BaAl₂SiSe₆ in #1 by SOGGA11 => one-third of the trace of the high-frequency dielectric tensor 5.871, n_avg (long-wavelength limit, mean over directions) 2.423
InAl2P3 in P3m1, +1% biaxial strain in the (0001) plane by PBEsol on HSE06 bands + SOC => isotropic average of the electron mobility at room temperature 301.9 cm²/Vs, mean electron mobility in the plane of strain at room temperature 328.4 cm²/Vs, 300 K electron mobility, perpendicular to the plane of strain 248.9 cm²/Vs, μh (300 K, directional average) 106.7 cm²/Vs, hole mobility at room temperature averaged over directions in the strained plane 148.7 cm²/Vs, hole mobility μ⊥ at room temperature (perpendicular to the strain plane) 22.77 cm²/Vs